Simulation summary

zinc-blende SiGe (space group F-43m), vacancy of Si next to interstitial H, an ordered alloy, charge -2, spin 1/2, about Cs symmetry, nucleus: Si with 4 Ge at 2.40 Å, 6.19 Å from the atom with the most spin, mean of 2 alike by hybrid DFT (HSE06) -> net spin within the atom's Voronoi cell 0.008 electrons, s-projected spin magnetization within the atom's PAW sphere 0.001 electrons, site-projected net spin of p character (PAW sphere) 0.003 electrons
β-silicon nitride, Ge-O pair (Ge$_{\mathrm{Si}}$–O$_{\mathrm{i}}$), charge -1, spin 1/2, about C1 symmetry, nucleus: Si with 4 N at 1.71 to 1.74 Å, 2.84 Å from the atom with the most spin by DD-PBE0 on HSE06 geometries (remark: this charge is never the stable one) -> net spin within the atom's Voronoi cell -0.001 electrons